Simulation summary

TiCoMoAl [F4̄3m], on the lattice of TiWMoAl by LDA (VWN) → magnetic moment per atom 0.68 μ_B/atom
Co₄Ni₃Cu [Pmmm], -1.5% uniaxial strain along [010] by DFT (LDA) → magnetic moment per atom 1.03 μ_B/atom